{"compound": "intermetallic Sc4Mg3Al", "space_group": "P4/mmm, #123", "method": "r2SCAN meta-GGA", "elastic constant (C11) [GPa]": 78.6, "elastic constant (C12) [GPa]": 43.8, "elastic constant (C13) [GPa]": 51.5, "elastic constant (C33) [GPa]": 64.2, "elastic constant (C44) [GPa]": 69.4, "elastic constant (C66) [GPa]": 57.2}
{"compound": "NbRh2Al3", "space_group": "P4/mmm", "method": "r2SCAN meta-GGA", "elastic constant (C11) [GPa]": 317, "elastic constant (C12) [GPa]": 124, "elastic constant (C13) [GPa]": 137, "elastic constant (C33) [GPa]": 262, "elastic constant (C44) [GPa]": 128, "elastic constant (C66) [GPa]": 81.0}
{"compound": "CH5PO3N2", "space_group": "P-1, #2", "method": "r2SCAN+rVV10", "elastic constant (C44) [GPa]": 8.0, "elastic constant (C55) [GPa]": 14.7, "elastic constant (C66) [GPa]": 13.4, "elastic constant (C14) [GPa]": -1.1, "elastic constant (C15) [GPa]": -15.6, "elastic constant (C16) [GPa]": -2.2}
{"compound": "strontium chromium oxide SrCr2O4", "space_group": "P2_1/m, #11", "method": "r2SCAN+U", "elastic constant (C46) [GPa]": -1.8}
{"compound": "Sr2Ru2Si2C", "space_group": "C2/m, #12", "method": "r2SCAN meta-GGA", "elastic constant (C44) [GPa]": 49.2, "elastic constant (C55) [GPa]": 36.8, "elastic constant (C66) [GPa]": 49.2, "elastic constant (C15) [GPa]": -3.5, "elastic constant (C25) [GPa]": 9.3, "elastic constant (C35) [GPa]": -23.1}
{"compound": "barium calcium manganese telluride BaCaMnTe3", "space_group": "Cmcm, #63", "method": "r2SCAN+rVV10", "elastic constant (C44) [GPa]": 0.1, "elastic constant (C55) [GPa]": 21.6, "elastic constant (C66) [GPa]": 29.9}
{"compound": "C18H22N4O6", "space_group": "P-1", "method": "r2SCAN+rVV10", "elastic constant (C45) [GPa]": -1.7, "elastic constant (C46) [GPa]": 3.7, "elastic constant (C56) [GPa]": -0.6}
{"compound": "barium rhodium tin nitride Ba2Rh2Sn2N", "space_group": "C2/m, #12", "method": "r2SCAN meta-GGA", "elastic constant (C46) [GPa]": 4.5}
{"compound": "intermetallic YMgPd2", "space_group": "Fm-3m, #225", "method": "r2SCAN meta-GGA", "elastic constant (C11) [GPa]": 130, "elastic constant (C12) [GPa]": 78.8, "elastic constant (C44) [GPa]": 25.0}
{"compound": "Sc3PdCu2", "space_group": "P-3m1", "method": "r2SCAN meta-GGA", "elastic constant (C11) [GPa]": 161, "elastic constant (C12) [GPa]": 77.6, "elastic constant (C13) [GPa]": 73.9, "elastic constant (C33) [GPa]": 164, "elastic constant (C44) [GPa]": 38.0, "elastic constant (C14) [GPa]": -5.1}
{"compound": "Mg7Ga5", "space_group": "C2/m", "method": "r2SCAN meta-GGA", "remark": "elastically unstable", "elastic constant (C44) [GPa]": -5.4, "elastic constant (C55) [GPa]": 11.4, "elastic constant (C66) [GPa]": 16.6, "elastic constant (C15) [GPa]": 2.2, "elastic constant (C25) [GPa]": 0.6, "elastic constant (C35) [GPa]": 3.9}
{"compound": "C12H6N2O4Pb", "space_group": "Pmn21", "method": "r2SCAN+rVV10", "elastic constant (C11) [GPa]": 185, "elastic constant (C12) [GPa]": 36.7, "elastic constant (C13) [GPa]": 35.3, "elastic constant (C22) [GPa]": 24.3, "elastic constant (C23) [GPa]": 18.0, "elastic constant (C33) [GPa]": 36.0}
{"compound": "intermetallic HfZr3Ru4", "space_group": "R-3m, #166", "method": "r2SCAN meta-GGA", "elastic constant (C11) [GPa]": 315, "elastic constant (C12) [GPa]": 127, "elastic constant (C13) [GPa]": 147, "elastic constant (C33) [GPa]": 294, "elastic constant (C44) [GPa]": 113, "elastic constant (C14) [GPa]": 28.6}
{"compound": "zirconium platinum carbide Zr4PtC2", "space_group": "Cmcm, #63", "method": "r2SCAN meta-GGA", "elastic constant (C11) [GPa]": 325, "elastic constant (C12) [GPa]": 130, "elastic constant (C13) [GPa]": 103, "elastic constant (C22) [GPa]": 299, "elastic constant (C23) [GPa]": 119, "elastic constant (C33) [GPa]": 290}
{"compound": "Ba2ZnIn", "space_group": "Fm-3m", "method": "r2SCAN meta-GGA", "elastic constant (C11) [GPa]": 37.0, "elastic constant (C12) [GPa]": 17.3, "elastic constant (C44) [GPa]": 19.3}
{"compound": "C18H30CdN4O6S2", "space_group": "P-1", "method": "r2SCAN+rVV10", "elastic constant (C11) [GPa]": 35.0, "elastic constant (C12) [GPa]": 11.5, "elastic constant (C13) [GPa]": 15.4, "elastic constant (C22) [GPa]": 35.3, "elastic constant (C23) [GPa]": 9.9, "elastic constant (C33) [GPa]": 31.4}
{"compound": "intermetallic Sc2HfAg", "space_group": "P4/mmm, #123", "method": "r2SCAN meta-GGA", "elastic constant (C11) [GPa]": 144, "elastic constant (C12) [GPa]": 33.3, "elastic constant (C13) [GPa]": 64.1, "elastic constant (C33) [GPa]": 113, "elastic constant (C44) [GPa]": 50.4, "elastic constant (C66) [GPa]": 22.9}
{"compound": "weberite Sr2Sb2O7", "method": "r2SCAN meta-GGA", "elastic constant (C11) [GPa]": 288, "elastic constant (C12) [GPa]": 107, "elastic constant (C13) [GPa]": 71.1, "elastic constant (C22) [GPa]": 246, "elastic constant (C23) [GPa]": 95.3, "elastic constant (C33) [GPa]": 261}
{"compound": "BiHg4S2Cl5", "space_group": "P2_1, #4", "method": "r2SCAN+rVV10", "elastic constant (C11) [GPa]": 37.5, "elastic constant (C12) [GPa]": 19.9, "elastic constant (C13) [GPa]": 16.1, "elastic constant (C22) [GPa]": 40.4, "elastic constant (C23) [GPa]": 19.4, "elastic constant (C33) [GPa]": 33.8}
{"compound": "BaSn4(PO4)6", "space_group": "R-3, #148", "method": "r2SCAN meta-GGA", "elastic constant (C11) [GPa]": 112, "elastic constant (C12) [GPa]": 17.1, "elastic constant (C13) [GPa]": 54.0, "elastic constant (C33) [GPa]": 180, "elastic constant (C44) [GPa]": 65.9, "elastic constant (C14) [GPa]": -8.2}
{"compound": "C13H16N2O2S", "space_group": "P-1, #2", "method": "r2SCAN+rVV10", "elastic constant (C24) [GPa]": 2.2, "elastic constant (C25) [GPa]": -4.0, "elastic constant (C26) [GPa]": -0.8, "elastic constant (C34) [GPa]": 7.9, "elastic constant (C35) [GPa]": -22.5, "elastic constant (C36) [GPa]": -3.6}
{"compound": "Na2Cu2B12O21", "space_group": "C2/c", "method": "r2SCAN meta-GGA", "elastic constant (C11) [GPa]": 49.3, "elastic constant (C12) [GPa]": 20.6, "elastic constant (C13) [GPa]": 11.2, "elastic constant (C22) [GPa]": 41.0, "elastic constant (C23) [GPa]": 12.0, "elastic constant (C33) [GPa]": 160}
{"compound": "intermetallic ScVAl", "space_group": "Imma, #74", "method": "r2SCAN meta-GGA", "elastic constant (C44) [GPa]": 77.0, "elastic constant (C55) [GPa]": 70.0, "elastic constant (C66) [GPa]": 51.8}
{"compound": "Al4C2SeS", "space_group": "I-4", "method": "r2SCAN meta-GGA", "elastic constant (C16) [GPa]": 0.2}